DFT results

cubic HfPdFeGa (#216)
functional: r2SCAN
remark: not the ground state
Debye temperature (elastic): 294.8 K

monoclinic CsH3Cd2S2O10 (#12)
functional: r2SCAN
Debye temperature (elastic): 303.1 K

cubic MgCoIrSn (#216), on the lattice of MgRuIrSn
functional: PBEsol
Debye temperature (elastic): 267.1 K

tetragonal Al4C2SSe (#82)
functional: SOGGA
Debye temperature (elastic): 582.4 K

orthorhombic MgCdZnHgTe4 (#25)
functional: PBEsol
Debye temperature (elastic): 167.5 K
reciprocal of the direction-averaged inverse hole effective mass: 0.170 m0

monoclinic MgRhSi2 (#11)
functional: PBEsol
Debye temperature (elastic): 356.7 K

tetragonal HfRh (#123), on the lattice of TiRh
functional: r2SCAN
Debye temperature (elastic): 286.9 K
experiment: unstrained HfRh (phase not stated): Debye temperature = 270 K (calorimetric, annealed 3 h at 1600 C)

orthorhombic Lu2Ir5B4 (#69)
functional: PBEsol
Debye temperature (elastic): 388.0 K